Computed values

Mg2Cd2SeTe3 (Amm2) by HSE → hole mass (harmonic mean over directions) 0.356 m_e, energy of mixing from Cd4SeTe3 and Mg4SeTe3 in the Amm2 structure 2.132 meV/atom
Au<sub>7</sub>In<sub>3</sub> (P-3c1) by GGA-PBEsol → bulk modulus 126 GPa